First-principles data

| crystal | symmetry | functional | result |
|---|---|---|---|
| Bi1 Pd12 Sc3 | P4/mmm | r2SCAN meta-GGA | interband contribution to ε_2 at 3 eV 14; interband contribution to ε_2 at 5 eV 7.1 |
| LaRhCuSn2 | P4/nmm | r2SCAN meta-GGA | interband contribution to ε_2 at 0.5 eV 45; interband contribution to ε_2 at 0.75 eV 27; interband contribution to ε_2 at 1 eV 27; interband contribution to ε_2 at 1.25 eV 26; interband contribution to ε_2 at 1.5 eV 28; interband contribution to ε_2 at 2 eV 20 |
| Au1 Ba2 Ge3 Pd4 | P-4m2 | r2SCAN meta-GGA | interband contribution to ε_2 at 3 eV 9.0; interband contribution to ε_2 at 5 eV 6.5 |
| Sr2Pd6SnP | R-3m | r2SCAN meta-GGA | interband contribution to ε_2 at 3 eV 8.6; interband contribution to ε_2 at 5 eV 3.9 |
| Ni6 P1 Sc12 | Im-3 | r2SCAN meta-GGA | interband contribution to ε_2 at 3 eV 13; interband contribution to ε_2 at 5 eV 8.0 |
| Sr3Ag4In4 | Immm | r2SCAN meta-GGA | interband contribution to ε_2 at 0.5 eV 69; interband contribution to ε_2 at 0.75 eV 38; interband contribution to ε_2 at 1 eV 33; interband contribution to ε_2 at 1.25 eV 24; interband contribution to ε_2 at 1.5 eV 17; interband contribution to ε_2 at 2 eV 15 |
| Cu1 Ir1 Pd1 Zr1 | Pmmm | r2SCAN meta-GGA | interband contribution to ε_2 at 0.5 eV 12; interband contribution to ε_2 at 0.75 eV 13; interband contribution to ε_2 at 1 eV 18; interband contribution to ε_2 at 1.25 eV 24; interband contribution to ε_2 at 1.5 eV 29; interband contribution to ε_2 at 2 eV 44 |
| Al4 Ni1 Si2 Th1 | P4/mmm | r2SCAN meta-GGA | interband contribution to ε_2 at 0.5 eV 76; interband contribution to ε_2 at 0.75 eV 43; interband contribution to ε_2 at 1 eV 44; interband contribution to ε_2 at 1.25 eV 33; interband contribution to ε_2 at 1.5 eV 26; interband contribution to ε_2 at 2 eV 24 |